(010)-oriented AlBiCa$_2$O$_6$ surface (P2$_1$/c), 8.4 Å slab by HSE06 hybrid DFT => calculated band gap E$_g$ 1.96 eV
Au$_3$In$_3$Sn (R-3) by r2SCAN meta-GGA => mean density of states in a window of roughly ±0.4 eV centred on E$_F$ 0.378 states/eV per atom
Cu$_2$MoTe$_4$ (I-4), Mo$_{Cu}$[0] defect, 35-atom supercell by rVV10 => cell spin magnetic moment 1 μB, largest local magnetic moment (spin contribution) 0.519 μB
Ag2CdSiS3Te (Cm), (010) surface, 15.7 Å film by rev-vdW-DF2 => E$_{vac}$ − E$_{VBM}$ 5.83 eV
BaCoGa$_2$ (P2$_1$/m) by PET-OMat-S (machine-learned potential) => atomic volume 22.5 Å³ per atom
(11-20)-oriented CaLaPTe surface (R3m), 10.8 Å slab by HSE12 => E$_{vac}$ − E$_{VBM}$ 4.34 eV
(11-20)-oriented CHfSZr surface (R3m), 10.1 Å slab by r2SCAN+rVV10 => surface energy γ 2.71 J m-2
Hg$_2$MgSSe$_2$ (Cm) by r2SCAN meta-GGA => calculated band gap E$_g$ 0.20 eV
Ta2Ti3WMo10 (Pmmm) by MS1 (remark: doubtful: it includes the strain energy of another functional's geometry) => formation energy per atom -0.13 eV atom⁻¹
Cd$_5$HgSeTe$_5$ (P3m1), v$_{Cd}$[0] defect (site 4 of 5), 36-atom supercell by DFT-LDA => largest local magnetic moment (spin contribution) 0.000 μB
GeSi$_3$Sr$_2$Zn$_4$ (P-4m2), Al$_{Si}$ defect (4-fold site), substituted fraction x = 1/12 by r2SCAN meta-GGA (remark: doubtful) => mean density of states in a window of roughly ±0.4 eV centred on E$_F$ 0.180 states/eV per atom
(001)-oriented BNbV surface (I4/mmm), 6.5 Å slab by r2SCAN meta-GGA => WF 3.51 eV
NiAu2Zn2, (001) film, about 11 Å thick (on the ordered crystal's own axes), with Cu for the outermost Zn by optB86b-vdW => WF 4.99 eV
GeNi$_3$PdSi$_3$ (R3), Zn$_{Pd}$ defect, substituted fraction x = 1/4 by r2SCAN meta-GGA => cell length a 6.424 Å, length of lattice vector c 8.336 Å, mean dopant–neighbour distance over the 13 closest atoms 2.658 Å, relative variation of the volume per atom 0.624 %
(001)-oriented BaGeIr surface (P2$_1$3), 10.1 Å slab by r2SCAN meta-GGA => WF 2.67 eV
AgBiPd$_6$ (P4/mmm) by r2SCAN meta-GGA => cell length a 5.646 Å, length of lattice vector c 4.093 Å
Al$_2$AsIn$_2$Sb$_3$ (P1) by DFT (PBEsol) => θ$_D$ from the mean sound velocity 242.8 K
CrW$_2$ (I4/mmm) by r2SCAN meta-GGA => mean density of states in a window of roughly ±0.2 eV centred on E$_F$ 0.492 states/eV per atom, Fermi velocity averaged over the Fermi surface 6.207 10⁵ m/s
CdMgS$_3$Zn (Cm), H$_{i}$[0] defect, 36-atom simulation cell, with respect to the elemental phases by r2SCAN meta-GGA => E$_f$ 2.24 eV
CuSbTi (I4/mmm), Cu$_{i}$[0] defect, 30-atom simulation cell, with respect to the elemental phases by r2SCAN meta-GGA => E$_f$ 1.38 eV
Al$_2$NbTa$_2$W$_3$ (C2) by PET-OMAD-S (machine-learned potential) => transverse sound velocity v$_t$ of the polycrystalline aggregate 2.571 km/s, θ$_D$ from the mean sound velocity 339.0 K
Rh$_3$Ti (Pm-3m), Cu$_{Ti}$ defect, substituted fraction x = 1/8 by DFT (PBEsol) => energy of substitution 3.15 eV
MnSe$_4$TiV (P1), Hf$_{Ti}$ defect, substituted fraction x = 1/4 by r2SCAN meta-GGA => energy of substitution -0.51 eV
TiCu2 (P6/mmm) by mTASK => calculated band gap E$_g$ 0.00 eV
AgBaPdSb$_2$ (Cmme), Bi$_{Sb}$ defect (4-fold site), substituted fraction x = 1/12 by r2SCAN+SOC => mean density of states in a window of roughly ±0.4 eV centred on E$_F$ 0.366 states/eV per atom
(010)-oriented AsGa$_2$In$_2$N$_3$ surface (Cm), 3.4 Å slab by PET-OMat-S (machine-learned potential) => surface energy γ 0.36 J m-2
(110)-oriented Cr$_3$Si$_4$ surface (I4/mmm), 8.5 Å slab by DFT-LDA => mean density of states in a window of roughly ±0.2 eV centred on E$_F$ 0.539 states/eV per atom
FeSi2 (P4/mmm), (110) surface, 11.4 Å film by DFT (PBEsol) => mean density of states in a window of roughly ±0.2 eV centred on E$_F$ 0.392 states/eV per atom
Al$_4$As$_3$InSb$_2$ (Cm) by HSE12 => calculated E$_g$ (direct) 2.000 eV, directional harmonic mean hole mass ⟨1/m$_h$*⟩⁻¹ 0.223 mₑ
Cl$_2$INa (R-3m) by evGW0@r2SCAN => calculated largest gap near E$_F$ 4.534 eV, calculated electronic gap between occupied and empty levels 4.534 eV
ZrSnSe4 (P21/m), sheet, 1 layer by r2SCAN+D3(BJ) => CBM depth below vacuum 5.22 eV
In$_2$Pd$_5$Sc (I4/mmm), Sc$_{In}$[0] defect, 32-atom simulation cell, with respect to the elemental phases by r2SCAN meta-GGA => E$_f$ -1.13 eV